Simulation summary

Formula; Case; Method; Remark; Result
clean TiN(100) surface; "reaction [C6H6N]* + InCp → C5H5* + [C6H6N]In (InCp = (cyclopentadienyl)indium) at a full inhibitor layer of aniline (bound by aniline → C6H6N* + ½ H2; 4.5 per nm²), 1.78 nm² cell, gas at 10 Pa"; transition-state theory on optB88-vdW//r²SCAN+rVV10; "not checked against measurements; from a constrained structure, not a true saddle; with estimated vibrations"; log10 of the reaction probability per collision (250 °C) -41.1
pristine Ru(0001); "reaction RuO4 → RuO3* + O* at a full inhibitor layer of 1-octanethiol (bound by OctSH → C8H17S* + ½ H2; 5.7 per nm²), 1.57 nm² cell, gas at 10 Pa"; transition-state theory on optB88-vdW//r²SCAN+rVV10; "not checked against measurements; from a constrained structure, not a true saddle; the inhibitors move aside, over an unknown barrier; the rate leaves out the wait in a deeper state, so may be far too fast; the top may be a constrained point on the way into the layer; with estimated vibrations"; log10 of the reaction probability per collision (250 °C) -6.1
non-crystalline HfO2 with 6.7 surface OH groups per square nanometer; "reaction [C6H6N]* + Hf(OiPr)4 → OiPr* + [C6H6N]Hf(OiPr)3 (Hf(OiPr)4 = tetraisopropoxohafnium) at a full inhibitor layer of aniline (bound by aniline + OH* → C6H6N* + H2O; 4.2 per nm²), less one molecule per cell,, 1.19 nm² cell, gas at 10 Pa"; transition-state theory on optB88-vdW//r²SCAN+rVV10; "not checked against measurements; from a constrained structure, not a true saddle; one patch of a glass that a learned potential made; with estimated vibrations"; log10 of the reaction probability per collision (250 °C) -4.1
non-crystalline Al2O3 with 7.2 surface OH groups per square nanometer; "reaction O-H* + GaCl3 → O-GaCl2* + HCl at a full inhibitor layer of (dimethylamino)trimethylsilane (bound by SiMe3(NMe2) + H* → SiC3H9* + C2H7N; 2.7 per nm²), less one molecule per cell,, 1.11 nm² cell, gas at 10 Pa"; transition-state theory on rev-vdW-DF2//r²SCAN+rVV10; "not checked against measurements; from a constrained structure, not a true saddle; one patch of a glass that a learned potential made; the slab has a lower form; the true top may be higher; with estimated vibrations"; log10 of the reaction probability per collision (250 °C) 0.0
pristine W(110); "reaction Mo(cht)(CO)3 → Mo(cht)(CO)2* + CO* (Mo(cht)(CO)3 = tricarbonyl(cycloheptatriene)molybdenum) at a full inhibitor layer of 3-hexyne (bound by hexyne → C6H9* + ½ H2; 3.4 per nm²), less one molecule per cell,, 1.48 nm² cell, gas at 10 Pa"; transition-state theory on rev-vdW-DF2//r²SCAN+rVV10; "not checked against measurements; from a constrained structure, not a true saddle; the rate leaves out the wait in a deeper state, so may be far too fast; the top may be a constrained point on the way into the layer; with estimated vibrations"; log10 of the reaction probability per collision (250 °C) -6.2
non-crystalline SiO2 with 4.1 surface OH groups per square nanometer; "reaction [C4H12NSi]* + Ru(cymene)(chd) → [C4H12NSi]Ru(cymene)* + chd (Ru(cymene)(chd) = (1,3-cyclohexadiene)(p-cymene)ruthenium) at a full inhibitor layer of bis(dimethylamino)dimethylsilane (bound by SiMe2(NMe2)2 + H* → SiC4H12N* + C2H7N; 2.1 per nm²), 1.45 nm² cell, gas at 10 Pa"; transition-state theory on optB88-vdW//r²SCAN+rVV10; "not checked against measurements; no saddle was found; one patch of a glass that a learned potential made; the products lie above the transition state; the slab has a lower form; with estimated vibrations"; log10 of the reaction probability per collision (250 °C) -25.1
clean C54-TiSi2(001); "reaction [C6H6N]* + MoCl5 → Cl* + [C6H6N]MoCl4 at a full inhibitor layer of aniline (bound by aniline → C6H6N* + H*; 4.5 per nm²), 1.57 nm² cell, gas at 10 Pa"; transition-state theory on rev-vdW-DF2//r²SCAN+rVV10; "not checked against measurements; from a constrained structure, not a true saddle; the slab has a lower form; with estimated vibrations"; log10 of the reaction probability per collision (400 °C) -16.5
pristine Cu(111); "reaction [C6H5FN]* + HfCl4 → Cl* + [C6H5FN]HfCl3 at a full inhibitor layer of FC6H4NH2 (bound by FC6H4NH2 → C6H5NF* + ½ H2; 5.4 per nm²), 1.48 nm² cell, gas at 10 Pa"; transition-state theory on optB88-vdW//r²SCAN+rVV10; "not checked against measurements; a surface atom is drawn up, over an unknown barrier; no saddle was found; the products lie above the transition state; with estimated vibrations"; log10 of the reaction probability per collision (250 °C) -15.9
non-crystalline TiO2 with 4.1 surface OH groups per square nanometer; reaction Mo(C6H6)2 → Mo(C6H6)* + C6H6, 1.46 nm² cell, gas at 10 Pa; transition-state theory on rev-vdW-DF2//r²SCAN+rVV10; "this method missed its lab check on sticking probabilities; a lower path may exist; a spin crossing wasn't calculated; a structure isn't fully relaxed; one patch of a glass that a learned potential made; the saddle covers only part of the step; the saddle may be that of another motion"; log10 of the reaction probability per collision (250 °C) -5.7
amorphous WO3 with an OH density of 4.1 nm⁻², as a model of native W oxide; reaction Ru(PhEt)(Et-chd) → Ru(PhEt)* + Et-chd (Ru(PhEt)(Et-chd) = (1-ethyl-1,4-cyclohexadiene)(ethylbenzene)ruthenium), 1.46 nm² cell, gas at 10 Pa; transition-state theory on HSE06-D3(BJ)//r²SCAN+rVV10; "r2SCAN+rVV10 missed its lab check on sticking probabilities; a lower path may exist; an upper limit; from a constrained structure, not a true saddle; its electronic state is in doubt; one patch of a glass that a learned potential made; with estimated vibrations"; log10 of the reaction probability per collision (250 °C) -7.3
a-Si3N4 with an areal density of 4.3 per nm² for NH2 and 4.3 per nm² for NH; "reaction [C5H7O2]* + Ru(C6H6)(chd) → [C5H7O2]Ru(C6H6)* + chd (Ru(C6H6)(chd) = (benzene)(1,3-cyclohexadiene)ruthenium) at a full inhibitor layer of acetylacetone (enol) (bound by Hacac + NH2* → C5H7O2* + NH3; 3.4 per nm²), 1.16 nm² cell, gas at 10 Pa"; transition-state theory on HSE06-D3(BJ)//r²SCAN+rVV10; "not checked against measurements; from a constrained structure, not a true saddle; its edge-sharing tetrahedra may be unusually reactive; one patch of a glass that a learned potential made; the products lie above the transition state; the slab has a lower form; with estimated vibrations"; log10 of the reaction probability per collision (250 °C) -28.5
Si(100)-(2×1):Cl with one Cl per dimer atom; reaction Mo(PhEt)2 → Mo(PhEt)* + PhEt (Mo(PhEt)2 = bis(ethylbenzene)molybdenum), 1.18 nm² cell, gas at 10 Pa; transition-state theory on HSE06-D3(BJ)//r²SCAN+rVV10; "r2SCAN+rVV10 missed its lab check on sticking probabilities; a lower path may exist; a structure isn't fully relaxed; from a constrained structure, not a true saddle; its electronic state is in doubt; with estimated vibrations"; log10 of the reaction probability per collision (250 °C) -20.8